First-principles data

Within r2SCAN meta-GGA, Sr3AlGe3 (C2/m) is found to have a V$_{zz}$ at the Al nucleus of 0.52 ×10²¹ V/m², an asymmetry parameter of the electric field gradient at Al of 0.85, an unsigned quadrupole coupling constant (QCC) of Al of 1.85 MHz and an Al NQR frequency ν$_{NQR}$ (highest line) of 0.502 MHz.
La$_{2}$AgAu$_{3}$Si$_{4}$ (No. 115) was studied in r2SCAN meta-GGA, where its ⟨V$_{Bader}$⟩(La) equals 21.5 Å3, its ⟨V$_{Bader}$⟩(Ag) equals 19.2 Å3, its ⟨V$_{Bader}$⟩(Au) equals 23.9 Å3 and its ⟨V$_{Bader}$⟩(Si) equals 15.9 Å3.
KPb$_{2}$MnBr$_{8}$ (No. 10) was studied in r2SCAN+U+rVV10, where its V$_{zz}$ at the K nucleus equals 1.26 ×10²¹ V/m², its asymmetry parameter of the electric field gradient at K equals 0.41, its unsigned quadrupole coupling constant (QCC) of K equals 1.84 MHz, its K NQR frequency ν$_{NQR}$ (highest line) equals 0.945 MHz, its V$_{zz}$ at the Pb nucleus equals 4.89 ×10²¹ V/m² and its asymmetry parameter of the electric field gradient at Pb equals 0.93.
Within r2SCAN meta-GGA, Sc$_{6}$AsN$_{2}$S$_{3}$ (No. 12) is found to have a ρλ along the worst axis of 47.3 ×10⁻¹⁶ Ω m².
Within r2SCAN meta-GGA, CaAg$_{2}$GaAl (No. 44) is found to have a reflectance dip wavelength of 620 nm and a reflectivity at the bottom of the spectral dip of 62 %.
NaCoRuCl6 (C2) was studied in r2SCAN+U, where its ⟨V$_{Bader}$⟩(Na) equals 9.7 Å3, its ⟨V$_{Bader}$⟩(Co) equals 10.6 Å3, its ⟨V$_{Bader}$⟩(Ru) equals 13.5 Å3 and its ⟨V$_{Bader}$⟩(Cl) equals 28.5 Å3.
FeF4 (P21/c) was studied in HSE06 hybrid DFT, where its magnitude of the largest Fe magnetic moment within atomic spheres equals 3.18 μ_B.
ZrAl$_{3}$ (No. 59) was studied in r2SCAN meta-GGA, where its unscreened plasma frequency equals 2.79 eV, its rms Fermi velocity ⟨v_F²⟩^(1/2) equals 4.15 ×10⁵ m/s, its product of resistivity and mean free path equals 28.3 ×10⁻¹⁶ Ω m², its lowest free-carrier plasma energy equals 2.44 eV, its largest principal plasma frequency equals 3.13 eV and its ρ$_{0λ}$ along the best axis equals 22.0 ×10⁻¹⁶ Ω m².
Within HSE06 hybrid DFT, Gd$_{2}$YTe$_{4}$ (No. 10) is found to have a calculated VBM–CBM gap of 0.00 eV.
C16H30Si2 (P-1) was studied in r2SCAN+rVV10, where its energy separation between the two highest valence bands equals 0.25 eV.
Within r2SCAN meta-GGA, Gd$_{2}$MgGe$_{2}$ (No. 127) is found to have a R(450 nm) of 45 %, a R(550 nm) of 48 %, a R(633 nm) of 46 % and a R(650 nm) of 46 %.
C$_{16}$H$_{12}$N$_{3}$O$_{4}$Re (No. 2) was studied in HSE06 hybrid DFT, where its calculated minimum vertical gap between the valence and conduction bands equals 3.41 eV, its calculated band gap in the presence of spin-orbit coupling equals 3.32 eV and its calculated minimum direct band gap with spin-orbit coupling equals 3.38 eV.
GeTeSe (No. 25) was studied in r2SCAN+rVV10, where its N(E$_{F}$) including spin-orbit coupling equals 0.26 per eV per atom.
Within r2SCAN meta-GGA, BaLaZn$_{4}$ (No. 191) is found to have an imaginary part of the interband dielectric function at 0.5 eV of 63, an imaginary part of the interband dielectric function at 0.75 eV of 39, an imaginary part of the interband dielectric function at 1 eV of 28, an imaginary part of the interband dielectric function at 1.25 eV of 21, an imaginary part of the interband dielectric function at 1.5 eV of 22 and an imaginary part of the interband dielectric function at 2 eV of 16.
Within r2SCAN meta-GGA, Ba$_{3}$CaPt$_{8}$ (No. 160) is found to have a V$_{zz}$ at the Ca nucleus of -0.11 ×10²¹ V/m², an asymmetry parameter of the electric field gradient at Ca of 0.00, an unsigned quadrupole coupling constant (QCC) of Ca of 0.112 MHz and a Ca NQR frequency ν$_{NQR}$ (highest line) of 0.024 MHz.
Within r2SCAN shifted to the HSE06 gap, LuScO3 (P63cm) is found to have a static refractive index n(0) of 1.95, an ion-clamped dielectric constant of 3.79, a refractive index at a wavelength of 589 nm of 1.98, a birefringence Δn at long wavelengths of 0.037, a Δn(589 nm) of 0.042 and a constringence of 45.
Within r2SCAN meta-GGA, KNa$_{2}$Cl$_{3}$ (No. 164) is found to have an electron density-of-states effective mass of 0.43 m_e, a N$_{c}$ at 300 K of 7e+18 cm^-3, an energy of the next conduction band above the lowest one of 1.49 eV, an effective mass of a hole (m*$_{h}$) of 4.4 m_e, a hole DOS mass m$_{dh}$ of 5.1 m_e and an effective density of states in the valence band at 300 K of 2.9e+20 cm^-3.
MgTiPd$_{4}$Zn$_{2}$ (No. 123) was studied in r2SCAN meta-GGA, where its mean atoms-in-molecules (AIM) charge on Mg equals 1.60 e, its mean atoms-in-molecules (AIM) charge on Ti equals 1.53 e, its mean atoms-in-molecules (AIM) charge on Pd equals -0.92 e and its mean atoms-in-molecules (AIM) charge on Zn equals 0.28 e.
Sr$_{2}$IrPt$_{3}$Al$_{4}$ (No. 115) was studied in r2SCAN meta-GGA, where its calculated VBM–CBM gap equals 0.00 eV.
Fr$_{4}$CdNi$_{3}$F$_{12}$ (No. 166) was studied in HSE06 hybrid DFT, where its magnitude of the largest Ni magnetic moment within atomic spheres equals 1.76 μ_B.
Ta$_{3}$RhPt$_{2}$ (No. 123) was studied in r2SCAN meta-GGA, where its imaginary part of the interband dielectric function at 3 eV equals 13 and its imaginary part of the interband dielectric function at 5 eV equals 13.
Within r2SCAN meta-GGA, La$_{2}$CuSn (No. 11) is found to have a saturation magnetization of 0.095 T and a P(E$_{F}$) of 32 %.
Sr$_{2}$CdP$_{2}$ (No. 36) was studied in r2SCAN+rVV10, where its nearest-neighbour bond length d(Cd–P) equals 2.61 angstrom and its nearest-neighbour bond length d(Sr–P) equals 2.98 angstrom.
Within HSE06 hybrid DFT, BaAs$_{2}$O$_{6}$ (No. 15) is found to have a calculated VBM–CBM gap of 5.00 eV.
Within HSE06 hybrid DFT, HgAsP (No. 1) is found to have a calculated VBM–CBM gap of 0.48 eV.
Within r2SCAN+U, BeMnPaO$_{5}$ (No. 15) is found to have a size of the spin moment per manganese atom with spin-orbit interaction included of 3.30 μ_B and a net spin magnetic moment including spin–orbit interaction of 4.00 μB per formula unit.
Y6CO5 (C2/m) was studied in r2SCAN meta-GGA, where its ⟨V$_{Bader}$⟩(Y) equals 14.0 Å3, its ⟨V$_{Bader}$⟩(C) equals 18.2 Å3 and its ⟨V$_{Bader}$⟩(O) equals 13.7 Å3.
Within r2SCAN meta-GGA, Y$_{3}$Cu$_{4}$Zn$_{4}$ (No. 71) is found to have an unscreened intraband plasma energy of 5.09 eV, a smallest principal value of unscreened ħω_p of 4.28 eV, a lowest volume plasmon energy E$_{p}$ of 13.03 eV, a plasmonic FOM (−Re ε/Im ε) at 633 nm of 1.7, a solar absorptance of an opaque sample of 26 % and a visible light transmittance of a 10 nm film of 46 %.
TiAs$_{2}$ (No. 58) was studied in r2SCAN meta-GGA, where its B$_{0}$ equals 113 GPa.
Within r2SCAN meta-GGA, Y$_{4}$IrGa$_{3}$ (No. 25) is found to have an unscreened intraband plasma energy of 2.81 eV, a smallest principal value of unscreened ħω_p of 1.33 eV, a lowest volume plasmon energy E$_{p}$ of 13.85 eV, a plasmonic FOM (−Re ε/Im ε) at 633 nm of 0.05, a solar absorptance of an opaque sample of 44 % and a visible light transmittance of a 10 nm film of 30 %.
Within r2SCAN meta-GGA, MgPd4In (Cmmm) is found to have a ⟨V$_{Bader}$⟩(Mg) of 5.4 Å3, a ⟨V$_{Bader}$⟩(Pd) of 18.6 Å3 and a ⟨V$_{Bader}$⟩(In) of 15.8 Å3.
Sr2ZrPd3As4 (P-4m2) was studied in r2SCAN meta-GGA, where its imaginary part of the interband dielectric function at 0.5 eV equals 24, its imaginary part of the interband dielectric function at 0.75 eV equals 16, its imaginary part of the interband dielectric function at 1 eV equals 9.9, its imaginary part of the interband dielectric function at 1.25 eV equals 10, its imaginary part of the interband dielectric function at 1.5 eV equals 9.1 and its imaginary part of the interband dielectric function at 2 eV equals 11.